Computed values

With HSE06 hybrid DFT, we obtain for Ga on Si's site next to Ti on Si's site in 4H-SiC (space group P63mc) (4H polytype, charge 0, spin 1/2, on the hexagonal site of Si and the quasi-cubic site of Si, about Cs symmetry, nucleus: Si with 4 C at 1.88 to 1.90 Å, 1.88 Å from the atom with the most spin, mean of 2 alike) (remark: probably depends on the cell's size; rough, as it's sensitive to the k-mesh; the isotropic part lacks core polarization) a weakest principal silicon-29 hyperfine coupling of 15.1 MHz, a median-magnitude eigenvalue of A(²⁹Si) of 23.8 MHz and a ²⁹Si principal hyperfine coupling constant of largest magnitude of 24.7 MHz.